Computed values

formula & space group & functional & result \\
\hline
orthorhombic AlRhPt2 & Fmmm, No. 69 & r2SCAN & electrons per atom (filled shells, Pt 5d) 8.9; band centre from the Fermi level (filled shells, Pt 5d) -3.59 eV; electrons per atom (filled shells, Rh 4d) 8.3; band centre from the Fermi level (filled shells, Rh 4d) -2.58 eV; electrons per atom (filled shells, Al 3p) 2.1; band centre from the Fermi level (filled shells, Al 3p) -4.51 eV \\
orthorhombic TaTlFr2O4 & Imm2, No. 44 & r2SCAN+rVV10 & nearest neighbours (Ta–O) 1.84 Å; nearest neighbours (Tl–O) 2.40 Å; nearest neighbours (Fr–O) 2.96 Å \\
tetragonal Cu2TaTiSi4 & P4mm, No. 99 & r2SCAN & resistivity times mean free path along worst axis 104 ×10⁻¹⁶ Ω m² \\
orthorhombic ThSr2S4 & Pbam, No. 55 & r2SCAN+rVV10 & energy above hull 37 meV/atom; cohesive energy 5.62 eV/atom; density 4.62 g/cm³; formation energy with spin-orbit coupling -2.396 eV/atom \\